First-principles data

formula, symmetry, method, E(VB) − E(VB−1) [eV]
RbTlCuCl5, C2/c, r²SCAN+rVV10, 0.00
C21H15BrO, Cc, r²SCAN+rVV10, 0.00
HgP2, P-3m1, r²SCAN+rVV10, 2.93
rock-salt SrS, Fm-3m, r²SCAN+rVV10, 0.00
C14H8Cl2, P-1, r²SCAN+rVV10, 0.02
NaBe2F5, C2, r2SCAN meta-GGA, 0.38
Rb3La2NdO6, C2/m, r2SCAN meta-GGA, 0.00
La2Bi2Ti3O12, Fmm2, r2SCAN meta-GGA, 0.00
TlYIn2Br6, R3, r²SCAN+rVV10, 0.11
magnetoplumbite-type SrGa12O19, -, r2SCAN meta-GGA, 0.00
RbPSe6, Pca2_1, r²SCAN+rVV10, 0.00
RbAsP2O8, P-3, r2SCAN meta-GGA, 0.00